Simulation summary

We ran Boltzmann equation in r²SCAN on Li7TaO6 in R3 and found that its isotropic average of the lattice thermal conductivity at room temperature at the r2SCAN level is 3.7 W/(m·K).

When Y$_2$Pd$_2$Pb in P4/mbm (wavelength: 633, thickness: 10) is calculated with PBE, the lowest plasma energy E$_p$ over electric-field directions is 3.50 eV, the reflectance R at λ = 633 nm is 52 %, the −ε$_1$/ε$_2$ at 633 nm is 0.00, the lightness L* is 79, the a* is -3 and the color coordinate b* is 1.